Calculated properties

- Sc3Ga2N5 in I-4m2, -1.2% biaxial strain in the (001) plane: DFT-r2SCAN average electron effective mass 0.88 m0
- Lu8O8H7F in R3m, rhombohedral, P = 5 GPa: DFT-PBEsol average electron effective mass 0.83 m0
- zinc sulfide in P63mc, hexagonal, P = 2.5 GPa: DFT-PBEsol average electron effective mass 0.17 m0 [observed: ZnS (phase not stated) at ambient pressure: electron mass 0.28 m_e (300 K)]
- CsIF in I4/mmm: DFT-r2SCAN average electron effective mass 1.07 m0
- ZrTiO4 in Pmmm: DFT-PBEsol (remark: doubtful) average electron effective mass 1.00 m0
- K2Sb2TeSe3 in P1, on the lattice of Rb2Sb2TeSe3: SCAN average electron effective mass 0.51 m0
- BiHgBaCs in F-43m, cubic: WC average electron effective mass 0.15 m0
- TiSrN2O8 in C2/c, monoclinic: DFT-PBEsol (remark: doubtful) average electron effective mass 3.25 m0
- BiTiBaNaO6 in F-43m, cubic, -0.5% (001) biaxial strain: BLYP (remark: doubtful) average electron effective mass 0.35 m0
- C14H14N4O6 in P-1: rVV10 average electron effective mass 4.18 m0
- lithium arsenate in P-43n, cubic, -3% (001) biaxial strain: DFT-r2SCAN average electron effective mass 0.61 m0
- AlLuZnTe4 in I-4, tetragonal: AM05 average electron effective mass 0.42 m0
- Sr2Ca4SeTe5 in C2/m: DFT-r2SCAN (remark: doubtful) average electron effective mass 0.37 m0
- C4H12Si in Pnma, orthorhombic: rVV10 average electron effective mass 0.58 m0
- SnSeO in P31: mBJ average electron effective mass 0.40 m0
- C10H22MnN4O16P4 in P-1, triclinic, P = 2.5 GPa: r²SCAN+rVV10 (remark: doubtful) average electron effective mass 6.70 m0
- Zr3Si4C7 in R3m, rhombohedral: DFT-r2SCAN average electron effective mass 0.57 m0
- Ca6Si2NF in Fm-3m: DFT-r2SCAN average electron effective mass 0.09 m0
- AgBC4P4 in P-43m, cubic: DFT-r2SCAN average electron effective mass 1.80 m0
- CrCsTe2 in R3m, rhombohedral: DFT (LDA) average electron effective mass 0.57 m0
- α-tungsten hexachloride, P = 6 GPa: rev-vdW-DF2 average electron effective mass 0.90 m0
- Zn2STe in R3m: DFT-PBEsol (remark: doubtful: the gap is so narrow that the bands may be inverted) average electron effective mass 0.10 m0
- ordered Zn0.5Cd0.5Se2 in P21/c, monoclinic, shear strain of +2.25% between the [001] and [010] directions: DFT-r2SCAN (remark: doubtful) average electron effective mass 0.35 m0
- ordered Ba0.5Sr0.5Ca2PAs in I4mm, tetragonal: AK13 average electron effective mass 0.62 m0